{"compound": "O interstitial in an Pt(111)/amorphous HfO2/Pt(111) stack", "system": "1.9 Å from the electrode's outer plane at interface 2, 9.9×10¹³ per cm²", "method": "HSE", "remark": "one site in one model; includes a wider rearrangement of the stack; run without spin; not checked against measurements", "E_f at the electrode's EF (O2 molecule reference) [eV]": -1.20}
{"compound": "bare buckled-dimer Si(100), p(2×2) cell, following fluorine adsorption to 16.9 × 10¹⁴ cm⁻²", "system": "1.18 nm² cell", "method": "rev-vdW-DF2//r2SCAN+rVV10", "remark": "a rebuilt layer, which a real surface needn't reach; r2SCAN+rVV10 missed its lab check on level shifts", "modification-induced vacuum level shift, measured against the potential deep inside the slab [eV]": 1.29}
{"compound": "pre-reaction complex of the gas-phase ligand exchange TaF5 + Al(CH3)2Cl → TaClF4 + Al(CH3)2F", "system": "singlet", "method": "PW6B95-D3(BJ)//ωB97X-D3(BJ)", "remark": "not checked against measurements", "enthalpy relative to the separated reactants at 298 K [kJ/mol]": -97.2}
{"compound": "ordered Hf0.5Zr0.5O2", "space_group": "Pc, No. 7", "system": "O vacancy defect (Vac_O), polar orthorhombic phase, Hf and Zr in alternate (001) planes, charge -2, on the O site with 2 Hf at 2.13 to 2.25 Å and 2 Zr at 2.13 to 2.26 Å, atom: Zr with 6 O at 2.09 to 2.51 Å, 2.0 Å from the defect", "method": "PBEsol ΔSCF on r2SCAN geometries", "remark": "such values missed their lab check, which had only other elements; less sure, as charge may have moved towards the hole", "Zr 3d XPS chemical shift relative to the defect-free host [eV]": -2.37}